Calculated properties

Formula & Case & Functional & Remark & Result \\
\hline
CoCp2 adsorbed on bare monoclinic HfO2(001) & coverage 0.95 per nm², intact & r2SCAN+rVV10 & partly dissociated, with a bond stretched by over 18%; the surface is metastable, as it has a lower form; a bond of the surface opens & closest bonding distance of adsorbate C to surface Hf 2.51 angstrom; closest bonding distance of adsorbate H to surface Hf 2.26 angstrom; closest bonding distance of adsorbate Co to surface O 1.90 angstrom; largest change in Co-C bond length on adsorption 1.439 angstrom; largest change in C–C bond distance upon adsorption -0.057 angstrom; largest change in C-H bond length on adsorption 0.023 angstrom \\
Hf(CH3)2Cp2 adsorbed on Si-terminated HfSi(210) (axes b < c < a) & - & rev-vdW-DF2 & - & shortest interfacial C–Hf bond, adsorbate C to surface Hf 2.76 angstrom; largest Hf-C bond length inside the adsorbate 2.53 angstrom; max. C-C bond length (adsorbate) 1.43 angstrom \\